Calculated properties

α-cristobalite SiO2(101) with a single-silanol density of 4.9 nm⁻², band of the O-H stretch of OH bonded to Si (the higher in wavenumber of 2 such; one mode per cell) at the reacting site after the step O-HfCl3* + Me2NNH2 → O-HfCl2(NHNMe2)* + HCl (earlier: HfCl4 binds at O-H and loses Cl as HCl), 1.6 nm² cell; GGA-PBEsol (remark: not checked against measurements; the product may have lower forms); infrared intensity (per cell, field normal to the surface) 35 km/mol
hydroxylated (-111) surface of monoclinic HfO2 with 2.3 terminal OH/nm² and 2.3 bridging OH/nm², band of the Hf-Cl stretch of Cl bonded to Hf (mixed with the skeletal bend at Hf bonded to two Cl and three O; 2 modes per cell) at the reacting site before the step (O)2HfCl2* + H2O → (O)2HfCl(OH)* + HCl (earlier: HfCl4 binds at O-H and loses Cl as HCl, then the grafted group loses Cl as HCl to another O-H), 1.3 nm² cell; GGA-PBEsol (remark: not checked against measurements; less sure, as it couples to atoms that were held; rough, from few k-points); infrared intensity (per cell, summed over both in-plane directions) 140 km/mol
amorphous InGaZnO4 with 6.9 OH/nm², band of the rock of CH3 bonded to C (the 2nd highest in wavenumber of 3 such; one mode per cell) at the reacting site after the step O-AlMe(OiPr)* + H2O → O-Al(OH)(OiPr)* + CH4 (earlier: AlMe2(OiPr) monomer binds at O-H and loses Me as CH4), 1.2 nm² cell; rev-vdW-DF2 (remark: not checked against measurements; one small patch, and a learned potential made the glass; the product may have lower forms); infrared intensity (per cell, field normal to the surface) 18 km/mol
p(2×2)-O on Ir(111) at a quarter monolayer in fcc hollows, band of the skeletal bend at CH bonded to two C and Ru (mixed with the antisymmetric Ru-C stretch of CH bonded to two C and Ru; the 3rd highest in wavenumber of 3 such; 2 modes per cell) at the reacting site after the step Ru(EtCp)2 → C14H17Ru* + H* (Ru(EtCp)2 dissociates at a C-H bond of an ethyl's CH3), 1.0 nm² cell; rev-vdW-DF2 (remark: not checked against measurements; the product may have lower forms); infrared intensity (per cell, field normal to the surface) 0.1 km/mol
Si(100)-(2×1), with one H on each dimer atom, band of the Si-H stretch of SiH bonded to three Si (the 3rd highest in wavenumber of 3 such; one mode per cell) at the reacting site after the step Si-H* + Ir(acac)3 → Si-Ir(acac)2* + Hacac, 1.2 nm² cell; GGA-PBEsol (remark: not checked against measurements; the product may have lower forms); infrared intensity (per cell, field normal to the surface) 9.3 km/mol
bare Ru(0001), band of the antisymmetric deformation of CH3 bonded to N (the lower in wavenumber of 2 such; 2 modes per cell) at the reacting site after the step SiMe3* → SiMe2* + Me* (earlier: SiMe3(NMe2) dissociates at its bond to NMe2), 1.0 nm² cell; r2SCAN+rVV10 (remark: not checked against measurements; the product may have lower forms); infrared intensity (per cell, field normal to the surface) 0.3 km/mol
H-passivated Ge(100)-2×1 surface made up of H–Ge–Ge–H dimers, band of the antisymmetric Hf-N stretch of N bonded to two C and Hf (mixed with the rock of CH3 bonded to N; symmetric N-C stretch of CH3 bonded to N; 2 modes per cell) at the reacting site after the step Ge-H* + Hf(NMe2)4 → Ge-Hf(NMe2)3* + HNMe2, 1.3 nm² cell; GGA-PBEsol (remark: not checked against measurements; the product may have lower forms); infrared intensity (per cell, field normal to the surface) 0.6 km/mol
clean Mo(110), band of the scissor of CH2 bonded to C and S (one mode per cell) at the reacting site after the step EtSH → SEt* + H* (EtSH dissociates at a bond to H), 1.1 nm² cell; rev-vdW-DF2 (remark: not checked against measurements; the product may have lower forms); infrared intensity (per cell, field normal to the surface) 0.5 km/mol
Si0.5Ge0.5(100)-(2×1):H (one H bonded to each dimer atom), band of the C-C stretch of CH3 bonded to C (mixed with the rock of CH3 bonded to C; the higher in wavenumber of 2 such; 3 modes per cell) at the reacting site after the step Si-H* + Hf(NEtMe)4 → Si-Hf(NEtMe)3* + HNEtMe, 1.2 nm² cell; rev-vdW-DF2 (remark: not checked against measurements; one random arrangement of the alloy; the product may have lower forms); infrared intensity (per cell, field normal to the surface) 3.2 km/mol
clean Rh(111), band of the symmetric Co-C stretch of CH bonded to two C and Co (one mode per cell) at the reacting site after the step CoCp(CO)2 → Co(C5H5)(CO)* + CO*, 1.0 nm² cell; r2SCAN+rVV10 (remark: not checked against measurements; the product may have lower forms); infrared intensity (per cell, field normal to the surface) 0.7 km/mol
β-Si3N4(0001) with surface densities of 6.0 nm⁻² for NH2 and 6.0 nm⁻² for NH, band of the rock of NH2 bonded to Si (the lower in wavenumber of 2 such; one mode per cell) at the reacting site after the step N-MoF5* + NH3 → N-MoF4(NH2)* + HF (earlier: MoF6 binds at N-H and loses F as HF; one surface proton had also moved), 1.5 nm² cell; GGA-PBEsol (remark: not checked against measurements; the product may have lower forms); infrared intensity (per cell, field normal to the surface) 0.7 km/mol
hydroxylated α-Al2O3(0001), with 15.3 bridging OH per nm², band of the antisymmetric C-H stretch of CH3 bonded to C (4 modes per cell) at the reacting site after the step Ru(dmbd)(CO)3 → Ru(dmbd)(CO)2* + CO (dmbd = 2,3-dimethylbutadiene), 1.4 nm² cell; rev-vdW-DF2 (remark: not checked against measurements; the product may have lower forms); infrared intensity (per cell, field normal to the surface) 6.4 km/mol
hydroxylated (010)-oriented β-Ga2O3 surface with 5.8 × 10¹⁴ terminal and 5.8 × 10¹⁴ bridging OH per cm², band of the antisymmetric Ga-O stretch of OH bonded to two Ga (mixed with the Ga-O stretch of OH bonded to Ga; 8 modes per cell), 1.4 nm² cell; rev-vdW-DF2 (remark: not checked against measurements; less sure, as it couples to atoms that were held); infrared intensity (per cell, field normal to the surface) 11 km/mol
AlN(10-10) slab with a single H adsorbed on every top-layer N and a single NH2 on every top-layer Al, band of the torsion of CH3 bonded to N (mixed with the skeletal bend at Hf bonded to five N; rock of CH3 bonded to N; one mode per cell) at the reacting site after the step N-H* + Hf(NMe2)4 → N-Hf(NMe2)3* + HNMe2, 0.9 nm² cell; GGA-PBEsol (remark: not checked against measurements; the product may have lower forms; less sure, as it couples to atoms that were held); infrared intensity (per cell, field normal to the surface) 1.9 km/mol
(0001)-oriented hexagonal La2O3 with a hydroxylated surface (OH coverage: 10.0 nm⁻²), band of the O-H stretch of weakly hydrogen-bonded OH bonded to three La (the lower in wavenumber of 2 such; one mode per cell) at the reacting site before the step O-H* + O-HfCl3* → (O)2HfCl2* + HCl (earlier: HfCl4 binds at O-H and loses Cl as HCl), 1.2 nm² cell; GGA-PBEsol (remark: not checked against measurements; one of several forms of this termination); infrared intensity (per cell, field normal to the surface) 39 km/mol